HSE06 with spin-orbit coupling where it matters, at 300 K predicts that Ti2SnO6 (P42/mnm) has a density-of-states mass of the electrons in HSE06 of 1.29 mₑ.

PBEsol predicts that the (110) face of tetragonal MgHg2 (I4/mmm) has a work function of 4.02 eV.

r2SCAN+rVV10 predicts that monoclinic Ba3SbP (P21/c) has a bulk modulus of 28 GPa.

HSE06 gives orthorhombic BaDyCuTe3 (Cmcm) (remark: 4f levels left out) a calculated band gap of 1.17 eV.

r2SCAN+U predicts that triclinic AgNi7Ta16O48 (P-1) has a bulk modulus of 207 GPa.

the free ion's multiplets gives monoclinic Cs3PrO3 (C2/m) a free f ion's effective moment at 300 K of 3.6 μB.

r2SCAN gives zinc-blende GeSi (F-43m) a density of 3.92 g/cm³, an energy above competing phases of 13 meV/atom and a cohesive energy of 4.26 eV/atom.

PBEsol gives rhombohedral Au5Sn (R32) a calculated band gap of 0.00 eV. When it is measured, the band gap is 0 eV (a metal, no gap).